r2SCAN+rVV10 gives monolayer SnSe in the SnS structure (at -2% strain along the zigzag axis with the other axis held, uniform polarization reversal at fixed lattice, at the transition state) (remark: not checked against measurements) a min. Sn-Se bond length (Sn CN 5) of 2.68 Å and a longest Sn-Se distance for 5-coordinate Sn of 3.23 Å.
HSE06 ΔSCF gives a Si atom (bonded to 4 O at 1.59 to 1.63 Å; 5.5 Å into the amorphous SiO2 from the interface at the Si face (0001) of 4H-SiC) in a stack of SiO2/4H-SiC (polar faces, model 4) (remark: atoms' shifts narrowly missed their lab check; one small model of the interface; the frozen core made Si's shifts 12% too large in test molecules; includes this model's interface dipole) a Si 2p core-electron binding energy shift (ΔCEBE), with the 4H-SiC interior average set to zero of 2.78 eV.
HSE06 (relaxed in HSE06) predicts that the Cl_O defect in amorphous InGaZnO4 with a low mass density of 5.24 g cm⁻³ (Fermi level at the conduction band minimum, against ½Cl2 and ½O2) (remark: a learned potential made the glass; not checked against measurements) has a σ(E_f) over sites, q = +1 of 0.34 eV.
DD-PBE0 predicts that H interstitial in amorphous In-Ga-O (In:Ga = 2:1) (180-atom sample no. 7) (remark: a learned potential made the glass; not checked against measurements) has a (+1/-1) transition level below the conduction band minimum (most stable site for each charge state, hydride only for charge -1) of -0.81 eV and a (+1/-1) charge transition level below the conduction band minimum, between the most stable site of each charge state of -0.72 eV.
HSE06 ΔSCF on r2SCAN+rVV10 geometries predicts that an O atom (in C7H19HfN2O; bonded to C and Hf; accepting an H bond from O) of the adsorbed product of the step O-Hf(NEtMe)3* + MeOH → O-Hf(NEtMe)2(OMe)* + HNEtMe (earlier: Hf(NEtMe)4 binds at O-H and loses NEtMe as HNEtMe) on α-cristobalite SiO2 (101) with silanol number αOH = 4.9 nm⁻² (single silanols) (coverage 0.61 per nm²) (remark: its lab check passed, but had no case like this; the product may have lower forms) has a binding energy Eb of the oxygen 1s level with respect to the vacuum level of the surface without adsorbates (calibrated to one measured line) of 536.78 eV and a binding energy offset of the oxygen 1s photoemission peak from the substrate's own peak of -1.18 eV.
LDA on r2SCAN+rVV10 geometries gives a free-standing (100) film of 6 cation layers cut from antipolar orthorhombic (Pbca) Hf0.5Zr0.5O2 (indexed on a 10.0 × 5.2 × 5.1 Å cell, Hf and Zr in alternate planes, with 2 H2O taken up on each face per 27 Å² cell) (remark: not checked against measurements) a relative energy (references: bulk monoclinic P21/c and free H2O, 0 K) of -94.0 meV per cation and an energy of the parent bulk crystal relative to the bulk monoclinic (P21/c) phase of 26.8 meV per cation.
r2SCAN+rVV10 predicts that the reaction AsH3(g) → AsH2* + H* (dissociative adsorption) at the two atoms of one dimer (bare Si and bare Si) on clean Si(001)-2×1 with a single Sb atom immediately beneath the site (2.36 nm² cell) has a ZPE(TS) − ZPE(separated reactants) of -0.01 eV and a zero-point vibrational energy (ZPVE) correction to the reaction energy of the product relative to the separated reactants of 0.07 eV.
transition-state theory on r2SCAN+rVV10 predicts that the reaction O-H* + Ru(tmm)(CO)3 → O-Ru(CO)3(tmm·H)* (Ru(tmm)(CO)3 = tricarbonyl(trimethylenemethane)ruthenium) at a full inhibitor layer of 3-hexyne (bound by hexyne + H* → C6H11*; 2.7 per nm²) on amorphous MoO3 with 4.1 OH/nm² (model of the native oxide on Mo) (1.46 nm² cell, gas at 10 Pa) (remark: not checked against measurements; a structure isn't fully relaxed; from a constrained structure, not a true saddle; one patch of a glass that a learned potential made; the product can fall back, so it assumes a further step that takes 1 s; with estimated vibrations) has a base-10 logarithm of the per-site net rate in s⁻¹ at 150 °C, assuming no competing reactions of -19.2, a base-10 logarithm of the per-site net rate in s⁻¹ at 250 °C, assuming no competing reactions of -18.1 and a base-10 logarithm of the per-site net rate in s⁻¹ at 350 °C, assuming no competing reactions of -17.3.
HSE predicts that H on Te's site in α-GeTe [R3m] (remark: a further charge may be stable; a charge may not be stable; this method missed its lab check) has a highest thermodynamically stable charge state of 1 e and a lower end of the stable charge-state range of -1 e.
r²SCAN predicts that t-HfO2 (space group P42/nmc) with 3.12% Si on cation sites and 1.56% uncompensated V_O per O site (stress-free, one quasi-random Hf31SiO63 cell) (remark: the same calculation in r2SCAN+rVV10 missed its lab check; the tetragonal cell has distorted in this method) has an energy above the polar orthorhombic phase (Pca2_1) of 34.6 meV per formula unit.
PBEsol on HSE06 geometries gives interstitial H (charge +1; 6.7 Å into the amorphous SiO2 from the interface; nearest its centre are H at 0.0 Å, O at 1.0 Å and O at 2.3 Å) in a stack of m-phase HfO2(001) on an amorphous SiO2 layer (remark: atoms' shifts narrowly missed their lab check; one small model of the interface) a defect-induced O 1s core-level binding-energy shift without final-state effects, for an individual atom 1.0 Å from the defect centre of 3.78 eV, a defect-induced O 1s core-level binding-energy shift without final-state effects, for an individual atom 2.3 Å from the defect centre of 1.15 eV, a defect-induced Si 2p core-level binding-energy shift without final-state effects, for an individual atom 2.3 Å from the defect centre of 1.74 eV, a defect-induced Si 2p core-level binding-energy shift without final-state effects, for an individual atom 2.4 Å from the defect centre of 1.77 eV, a defect-induced O 1s XPS binding energy shift in the initial-state approximation, averaged over the 2 atoms forming the lower-valued of 2 sets located 2.8 Å from the center of the defect of 1.22 eV and a defect-induced initial-state O 1s binding-energy shift for one atom 2.8 Å from the defect center (higher-valued of 2 site types at that distance) of 1.30 eV.
PBEsol on r2SCAN geometries predicts that the (2,3) SF on the (0001) plane of SiC [P6_3mc, No. 186] (6H polytype, Zhdanov numbers counted towards the Si face) (remark: not checked against measurements) has a fault energy per unit area of -1.3 mJ/m².
ωB97M-V//r2SCAN+rVV10 predicts that adsorbed SiHCl3 on hydroxylated anatase-TiO2(001), 4.7 terminal OH/nm² (coverage 0.78 per nm², intact) (remark: not checked against measurements; distant slab atoms move, so it may depend on the cell's size; the real surface's reconstruction is left out) has an adsorption energy (negative if bound) of -0.86 eV.
transition-state theory on optB88-vdW//r2SCAN+rVV10 predicts that the reaction Si2H6 → SiH3* + SiH3* on pristine Si(100) with tilted dimers in a p(2×2) arrangement (1.18 nm² cell, gas at 10 Pa) (remark: r2SCAN+rVV10 missed its lab check on sticking probabilities; a lower path may exist; an approximate top, which may be no true saddle) has a log10 of the first-order rate constant for reaction of the adsorbed species, in s⁻¹, at 250 °C of 5.8.
B3LYP-D4/C-PCM gives the second transition state in the aqueous oxidation of the Si-Si bond of SiF-Si across the dimer of a nine-atom cage cut from Si(100) and capped with H (a cluster model of silicon) by peracetic acid (3 further explicit waters, etchant at 1 mol/L, multistep oxidation; at this point: Si-O forms, Si-Si breaks, O-O breaks and 2 H transfers) a length of the Si–Si bond to the leaving group of 2.481 Å and an imaginary frequency magnitude of 96 1/cm.
DFT-LDA predicts that (Mg, Si)-codoped w-AlN with Mg on 8.33% and Si on 8.33% of cation sites ((0001) film at +3% biaxial strain, one quasi-random Al40Mg4Si4N48 cell) (remark: not checked against measurements) has an a of 3.187 Å and a c lattice parameter of 4.848 Å.